DFT results

PET-OMat-S (machine-learned potential) run on Cd4MgZnSe5Te (Cm, no. 8) finished: volume = 29.4 Å³/atom
r2SCAN+SOC run on Ti2AgCu (P4mm) finished: volume = 15.5 Å³/atom
DFT-r2SCAN run on Mg2Zn2SSe3 (P3m1), -2% uniaxial strain along [11-20] finished: volume = 23.4 Å³/atom
PET-OMat-S (machine-learned potential) run on MgHfFe4 (F-43m) finished: volume = 13.4 Å³/atom
optB86b-vdW run on IrAsTe (Pmn21, no. 31), -1% (100) biaxial strain finished: volume = 20.6 Å³/atom
optB86b-vdW run on Mg2AlSn (I4/mmm) finished: volume = 21.3 Å³/atom
DFT-PBEsol run on SrRuNiO6 (P312) finished: volume = 12.8 Å³/atom
SCAN+rVV10 run on SrCaPt2Ga (Imm2, no. 44) finished: volume = 21.8 Å³/atom